DFT results

[PBEsol (partly with r2SCAN force constants) + T-matrix and Boltzmann transport] cubic indium oxide, Cu_In, uncharged defect on the S6 indium position, spin state with 2S = 2 (remark: the same calculation in r2SCAN missed its lab check; leaves out scattering by the defect's spin or reorientation): lattice thermal conductivity κL (300 K, 1e17 defects/cm³) = 12.8 W/m-K, lattice component of the thermal conductivity at 300 K with 1 × 10¹⁸ defects per cm³ = 12.8 W/m-K, kL (300 K, defect conc. 1e19 cm⁻³) = 12.7 W/m-K, lattice thermal conductivity at 300 K for a defect concentration of 1 × 10²⁰ cm⁻³ = 12.2 W/m-K, κ_lat(300 K) at a defect concentration of 1×10²¹ cm⁻³ = 9.77 W/m-K
[HISS] fluorine substituting for oxygen in amorphous indium gallium oxide with In:Ga = 1:2, O site, original bond lengths 1.83 Å (Ga), 2.06 Å (In), 2.15 Å (In) (remark: a learned potential made the glass; not checked against measurements; one site in one model): (+/−) charge transition level below the CBM = 0.37 eV
[PBEsol at r2SCAN's lattice] monoclinic hafnium oxide (P21/c), F_O-N_i complex, charge 0, at a 3-fold site of O, C1 symmetry, local vibrational mode: the only one, mainly a stretch of O-N (remark: its lab check passed, but had no case like this): ν_harm = 888 1/cm
[LAK on r2SCAN geometries] a-In–Ga–Zn–O with cation ratio In:Ga:Zn = 4:1:1, In atom (bonded to 6 O; 3.61 Å from the defect) at an O vacancy holding one H (charge +1; as H on metal; the missing O was bonded to 2 In, 1 Ga and 1 Zn; nearest metals In at 2.1 Å, Ga at 2.1 Å, In at 2.2 Å, Zn at 2.4 Å and Zn at 3.4 Å) (remark: such values missed their lab check, which had only other elements; a learned potential made the glass): ¹¹⁵In quadrupolar coupling constant C_Q = -268 MHz
[r2SCAN+rVV10] a-Al2O3 slab with 7.2 surface OH per nm², reaction Mo(CO)6 → Mo(CO)5* + CO at a full inhibitor layer of methanethiol (bound by MeSH + OH* → CH3S* + H2O; 4.5 per nm²), less one molecule per cell,, 1.11 nm² of surface per supercell (remark: not checked against measurements; one patch of a glass that a learned potential made; the slab has a lower form): reaction energy between isolated reactants and isolated products = 0.75 eV
[r2SCAN+rVV10] 4-atom Au cluster on α-cristobalite SiO2(101) with 4.9 F per 100 Å², lowest-energy 3D or upright configuration: d_min(Au-Au) in the cluster = 2.49 Å, d_min to surface F = 2.40 Å, overall charge state of the cluster from Bader charge analysis = 0.03 e, net spin magnetisation of the cluster by Hirshfeld partitioning = 0.0 μB, binding energy of the cluster to the surface, relative to the free cluster in the same frozen geometry (positive if bound) = 0.97 eV
[r2SCAN+rVV10] bare Cu(111) surface, surface Cu atom (bonded to 9 Cu, and to Br of the adsorbate; level with the adsorbate-free surface's top heavy atom; one of 6 alike) beside reacted Br2 (split into 2 × Br (on Cu)), adsorbed at a surface density of 1.14 × 10¹⁴ per cm² (remark: other products may be lower): d_min(Cu–Cu) = 2.49 Å, largest bonded Cu–Cu distance = 2.59 Å, surface–adsorbate Cu–Br bond length = 2.49 Å
[B2GP-PLYP-D3(BJ)//ωB97X-D3(BJ)] gaseous NiI(NH2)⁺, doublet, rearranged, cation of: amidoiodonickel (remark: a ground state's spin is unsure): electronic energy difference E(quartet) − E(doublet) = 0.80 eV
[r2SCAN with a full core hole] reduced-density amorphous InGaZnO4 (ρ = 5.53 g cm⁻³), O atom (of a hydroxyl; neighbours Zn at 2.09 Å (which has 4 O), Ga at 2.11 Å (5 O), In at 2.15 Å (5 O); H at 0.993 Å; 0.99 Å from the defect) at interstitial H (charge +1; as a hydroxyl; nearest metals Zn at 2.5 Å, In at 2.6 Å, Zn at 2.6 Å, Ga at 2.7 Å and Zn at 2.9 Å), broadened by 1 eV, energy scale aligned to the experimental peak of ZnO (remark: such values missed their lab check; a learned potential made the glass; the structure isn't a minimum in HSE06; includes a lasting rearrangement of the glass): O K-edge onset energy (σ = 0.25 Mb) = 533.40 eV, centre of gravity of the oxygen K-edge X-ray absorption spectrum over 528–548 eV = 539.55 eV, photon energy of the 1st of 3 absorption maxima at the oxygen K edge = 534.7 eV, absorption peak position E_peak at the O K edge (peak 2 of 3) = 538.1 eV, position of the 3rd of 3 oxygen K-edge X-ray absorption peaks = 541.4 eV
[r2SCAN+rVV10] lone Ru adatom on the Sb-alloyed Mo(110) surface, with Sb in 25% of top-layer sites (remark: the adatom is partly embedded, or the surface buckles under it; the added element's arrangement is assumed): nearest Mo neighbor distance at the minimum-energy binding site = 2.35 Å, adatom z coordinate at its ground-state site, with the clean surface's topmost atom at z = 0 = 1.07 Å, Bader charge at the lowest-energy site = -0.59 e, abs(μ_spin) on the adatom (Hirshfeld, lowest site) = 0.00 μB
[r2SCAN meta-GGA] a-In–Ga–Zn–O with cation ratio In:Ga:Zn = 1:3:6, O atom (bonded to 1 In, 1 Ga and 1 Zn; 3.31 Å from the defect) at an O vacancy (charge 0; the missing O was bonded to 1 Ga and 3 Zn; nearest metals Ga at 1.6 Å, Zn at 1.6 Å, Zn at 1.9 Å, Zn at 2.5 Å and Zn at 3.3 Å) (remark: such values missed their lab check; a learned potential made the glass): NQCC C_Q for ¹⁷O = 5.32 MHz, electric-field-gradient (EFG) asymmetry η = 0.30
[HSE06 on r2SCAN+rVV10 geometries] polar Pca2₁ phase of ZrO2 with 6.25 cat.% Ga and compensating vacancies on 1.56% of O sites, (111) layer biaxially strained by +1%, one Zr30Ga2O63 quasirandom cell, no configurational averaging (remark: not checked against measurements): calculated energy band gap (counting any defect levels) = 5.10 eV